Crystal	Symmetry	Case	Theory	Calculated largest gap near E$_F$ [eV]	Calculated E$_{LUMO}$ − E$_{HOMO}$ [eV]
AgNaF$_2$	P6$_3$/mmc	potassium incorporated on the sodium sublattice (K$_{Na}$), on 1 of 8 sublattice sites	r2SCAN	1.753	1.753